Formula, Space group, Case, Theory, Remark, Result, experiment
In2Pd, Fm-3m, -, GGA-PBEsol, -, c44 28.84 GPa; ν_VRH 0.363; polycrystalline P-wave velocity 3.833 km/s; isotropic aggregate V_S 1.776 km/s; Debye characteristic temperature from elastic data 214.5 K, -
Sc2SbS, Pmmn, -, GGA-PBEsol, -, electronic DOS in a window of about ±0.4 eV centered on the Fermi energy 0.504 states/eV per atom, -
Pt5Rh5Nb2, C2/m, -, PET-MAD-S 1.6 (machine-learned potential), -, bulk elastic modulus 234 GPa, -
ZnRh2Y3Mg3, P31m, "hafnium substituting for yttrium (HfY), 1 out of 9", HSE, -, electronic DOS in a window of about ±0.4 eV centered on the Fermi energy 0.553 states/eV per atom, -
Nb4Ta2As3P3, Cm, "neutral tantalum vacancy defect (VTa) (next to 2 As and 4 P), 36-atom supercell, elemental reference states", HSE, doubtful: it includes the strain energy of another functional's geometry, formation energy 4.36 eV, -
Al4PAsSb2, R3m, "neutral aluminum vacancy defect (VAl) (next to 1 P and 3 Sb), 32 atoms/cell", GGA-PBEsol, doubtful, total spin moment m_s of the cell 0.182 μ_B; highest spin magnetic moment among all atomic sites 0.036 μ_B, -
La3Ag3In, P-1, -, N12, -, electronic DOS in a window of about ±0.4 eV centered on the Fermi energy 1.321 states/eV per atom, -
(110)-oriented InAgLaMg surface, F-43m, t_film = 5.1 Å, HSE, -, calculated bandgap energy 0.00 eV, -
MoSi2-type PdTi2, -, "bismuth substituting for titanium (BiTi), 5.56% Bi substitution", GGA-PBEsol, -, electronic DOS in a window of about ±0.4 eV centered on the Fermi energy 0.840 states/eV per atom, -
B2 InPd, -, "cobalt substituting for palladium (CoPd), 1 out of 16", r²SCAN, -, electronic DOS in a window of about ±0.4 eV centered on the Fermi energy 0.330 states/eV per atom; spin polarisation of the electronic states near the Fermi level -4.72 %; total spin moment m_s of the cell 1.475 μ_B; highest spin magnetic moment among all atomic sites 1.706 μ_B, -
Si7C4Ge3, P1, "neutral Li interstitial, 28-atom cell", HSE, -, electronic DOS in a window of about ±0.4 eV centered on the Fermi energy 0.099 states/eV per atom, -
(110)-oriented AlNi2V surface, P4/mmm, t_film = 3.7 Å, r²SCAN, "doubtful: the cells may be in different spin or electronic states, so their differences needn't come from the stated change", vacuum work function 4.53 eV, -
Nb4Ni3Pt, Fmm2, -, r²SCAN, -, electronic DOS in a window of about ±0.4 eV centered on the Fermi energy 0.937 states/eV per atom, -
(101)-oriented tetragonal rutile tin(IV) oxide surface, -, t_film = 10.7 Å, r²SCAN, -, electron affinity (EA) 6.28 eV, SnO2 (P42/mnm): electron affinity 4.8 eV
ZnNiY2, -, "(110)-oriented film, thickness ≈ 10 Å, Sc substituted for the outermost Y", HSE, -, calculated bandgap energy 0.00 eV, -
Be3ZnSe4, P-43m, "I substituting for Se, 1 in 32", r²SCAN, -, a 5.309 Å; mean dopant–neighbour distance over the 4 closest atoms 2.598 Å; lattice volume change on a per-atom basis 0.903 %, -